r²SCAN gives As substituting for Ir in Ir in I4/mmm (1 in 36) a unit-cell edge length a of 2.721 Å, a cell length c of 3.848 Å, a mean dopant-site bond length (CN = 12) of 2.737 Å and a relative change in volume per atom of 0.266 %.
PBEsol+D3 gives orthorhombic Hg1 Se2 Tl2 in Pbam an electron effective mass of 0.30 m_e.
r²SCAN predicts that monoclinic Ag5 Al7 in P2/m has a N(E) within ~0.4 eV of EF of 0.325 states/eV per atom.
GGA-PBEsol predicts that the tetragonal Ag1 Y4 (101) surface in I4/mmm (3.5 Å film) has an E_vac − EF of 3.0 eV.
r²SCAN gives neutral Va_In (4-fold site) in rhombohedral Cd1 In4 O8 Zn1 in R3m (28-atom cell, from the pure elements) an E_form of 8.3 eV.
EAM (force field) predicts that CoNiCu in P4/nmm has a G_VRH of 66.98 GPa, a Hill-averaged Young's modulus of 174.4 GPa, a single-crystal elastic constant C11 of 264.4 GPa, a single-crystal elastic constant C12 of 59.37 GPa, a single-crystal elastic constant C13 of 121.9 GPa and a single-crystal elastic constant C33 of 187.3 GPa.
HSE03 gives Hf_V in paramontroseite vanadium(IV) oxide (1 in 8) a net spin magnetic moment per cell of 7 Bohr magnetons.
HSE gives neutral Va_Hf (12-fold site) in tetragonal Hf5 Se4 in I4/m (27-atom cell, Hf-rich) (remark: doubtful: it includes the strain energy of another functional's geometry) an E_form of 1.3 eV.
DFT-LDA gives the tetragonal Ga1 In1 Sr1 Zn2 (100) surface in I4mm (4.4 Å film) a N(E) within ~0.2 eV of EF of 0.619 states/eV per atom.
r2SCAN+SOC gives tetragonal Pd2 Sn2 Y1 in P4/nmm a N(E) within ~0.2 eV of EF of 0.492 states/eV per atom.
DFT-LDA gives a sheet of Zr2Pt3Se10 in C2/m (2 layers) (remark: doubtful) an electron effective mass of 0.60 m_e.
GGA-PBEsol predicts that monoclinic Bi6 Ge1 O14 Si1 in C2 has an enthalpy of formation of -1.5 eV atom⁻¹.
HISS+SOC predicts that the (001) surface plane of monoclinic lutetium orthoniobate (LuNbO4) in C2/m (6.7 Å film) has a calculated smallest valence-to-conduction band gap at the same k-point of 6.259 eV.
PBEsol+DMFT predicts that the orthorhombic Cu1 Rh5 Y6 (010) surface in Cmmm (7.2 Å film) has a max. long-lived d moment (PM state) of 0.052 Bohr magnetons, a largest instantaneous d-shell moment m_inst of 1.183 Bohr magnetons and an effective mass enhancement of 1.040.
r²SCAN predicts that Be_Cu (site 2 of 3) in triclinic C3 Cu2 S3 in P-1 (1 in 8) has a N(E) within ~0.4 eV of EF of 0.220 states/eV per atom.
HSE06+D3 gives a two-dimensional (2D) nanosheet of monoclinic Br6 Cd2 Sn1 in C2/m (2 layers) a calculated bandgap energy of 3.3 eV.
HSE12s gives the tetragonal Al5 Co1 Cu1 Pt1 (110) surface in P4mm (8.0 Å film) a N(E) within ~0.2 eV of EF of 0.275 states/eV per atom, a spin polarisation in the vicinity of the Fermi level of -10.59 % and a largest single-site spin moment (m_max) of 1.856 Bohr magnetons.
GGA-PBEsol predicts that a neutral Ru-on-Nb antisite in NbRuFePt in Pmmm (32-atom cell) has a N(E) within ~0.4 eV of EF of 0.927 states/eV per atom, a spin polarisation in the vicinity of the Fermi level of -9.93 %, a net spin magnetic moment per cell of 13.98 Bohr magnetons and a largest single-site spin moment (m_max) of 2.027 Bohr magnetons.
r²SCAN predicts that the cubic Ga1 Ir1 Ru1 V1 (110) surface in F-43m (6.4 Å film) has a surface energy of 2.1 J/m2.
PET-OMat-S (machine-learned potential) predicts that rock-salt MgSe in Fm-3m has a mean atomic volume of 21 Å3/atom.
r2SCAN+rVV10 gives Cu_Mn (next to 3 Br and 3 Cl) in monoclinic Br1 Cl2 I1 Mn2 in Cm (1 in 8) a unit-cell edge length a of 6.709 Å, a b of 3.769 Å, a cell length c of 12.43 Å, a mean dopant-site bond length (CN = 6) of 2.598 Å and a relative change in volume per atom of -1.232 %.
PET-OMat-S (machine-learned potential) gives neutral Va_Ni (site 1 of 4) in monoclinic Ni8 Sc3 Sn1 in Cm (36-atom cell, from the pure elements) an E_form of 1.3 eV.
r²SCAN predicts that neutral Se_S (site 3 of 5) in monoclinic Cd1 S5 Se1 Zn5 in Cm (36-atom cell, from the pure elements) has an E_form of 0.3 eV.
HSE predicts that the cubic Cr4 S8 Sn1 (001) surface in F-43m (5.0 Å film) has a total magnetic moment per atom of 0.9 μB per atom.
r²SCAN gives Zn_Ag in hexagonal Ag1 Co3 in P-6m2 (1 in 9) (remark: doubtful: the cells may differ in a second way, such as a distortion that only some of them made, so their differences needn't come from the stated change) a N(E) within ~0.4 eV of EF of 0.753 states/eV per atom, a net spin magnetic moment per cell of 50.1 Bohr magnetons and a largest single-site spin moment (m_max) of 2.048 Bohr magnetons.
DFT-LDA predicts that trigonal C1 Se2 Ta1 V1 in P3m1 has a N(E) within ~0.2 eV of EF of 0.226 states/eV per atom.
r2SCAN+D3(BJ) predicts that a two-dimensional (2D) nanosheet of trigonal nickel diselenide (NiSe2) in P-3m1 (1 layer) has an ionization energy of 5.1 eV.
r²SCAN gives the (110) surface of MnFe2Ga in Fm-3m (7.9 Å film) (remark: not the ground state) a total magnetic moment per atom of 1.9 μB per atom.
r²SCAN predicts that Zr4Ru3PtGe4 in Pm has a crystal density of 9.473 g/cm³, a nearest-neighbor distance averaged over all atoms of 2.607 Å, a unit-cell edge length a of 6.576 Å, a b of 4.058 Å, a cell length c of 7.578 Å and an interaxial angle β in the conventional cell of 90.25 deg.
HSE gives the orthorhombic Hf2 N1 Ti1 (010) surface in Immm (4.1 Å film) an E_vac − EF of 3.2 eV.
PET-OMat-S (machine-learned potential) predicts that Y5Bi4S in I4/m (remark: without LO-TO splitting) has a highest Γ-point phonon frequency of 197 cm⁻¹.
AM05 gives the (100) surface of CaMg5Ag2 in Immm (9.0 Å film) (remark: doubtful: it includes the strain energy of another functional's geometry) a surface energy of 0.9 J/m2.